Formula; Theory; Remark; Areal resistance [fΩ m²]; Electron reflection coefficient R (mean) [%]; Landauer conductance per unit area [×10¹⁵ S/m²]
Σ37 (43-70) twin boundary in WC-type TaN; r²SCAN + Landauer transport; "this method missed its lab check on pure metals' clean boundaries; sensitive to the cell, as the crystal has few channels"; 348; 92.4; 0.002655
the Σ7 (0001) twist grain boundary in hcp Ti; PBEsol + Landauer transport; "the same calculation in r2SCAN missed its lab check; its magnetic state is unsure"; 1.94; 58.1; 0.2993
Σ13 (001) twist grain boundary in fcc Ir; LAK + Landauer transport; the same calculation in r2SCAN missed its lab check; 0.648; 56.4; 0.8696